{"formula": "Ga5N2As3", "sg": "R3m", "case": "9 GPa", "xc": "r²SCAN+D3(BJ)-ATM", "V/N [Å³ per atom]": 16.4}
{"formula": "ReAlSi", "sg": "P4/nmm", "xc": "DFT-PBEsol", "V/N [Å³ per atom]": 13.4}
{"formula": "Cu2ZnSiSeSTe2", "sg": "Cm", "xc": "r²SCAN+D3(BJ)-ATM", "V/N [Å³ per atom]": 22.6}
{"formula": "GaMoO4F", "sg": "P4/nmm", "case": "8 GPa", "xc": "r²SCAN+D3(BJ)-ATM", "V/N [Å³ per atom]": 12.2}